Calculated properties

Compound  Symmetry  Method  Volumetric mass density [g/cc]  Mean NN distance [Å]  Lattice parameter along the a axis [Å]  b [Å]  c [Å]  Cell angle beta (conventional cell) [degrees]
HfAg₄Au₄  Cm  DFT-r2SCAN  14.43  2.846  12.58  4.054  8.874  134.7